Computed values

crystal; space group; case; method; remark; result
Cd2Zn2SSe2Te; Cm, No. 8; -; GW (G0W0@HSE06); -; theoretical electronic band gap 1.82 eV
Na2HPS4; Cm, No. 8; -; DFT (r2SCAN); -; "mean high-frequency relative permittivity 3.434; directionally averaged long-wavelength refractive index 1.853"
TlCsO2; R-3m, No. 166; -2.25% biaxial strain in the (0001) plane; DFT-PBEsol; -; "total energy per atom referenced to zero strain 10.84 meV/atom; avg. in-plane stress (+ = tension) -4.236 GPa"
AlGa2BAs4; P3m1, No. 156; -; PET-OMat-S (machine-learned potential); without LO-TO splitting; ω_max(Γ) 587 cm^-1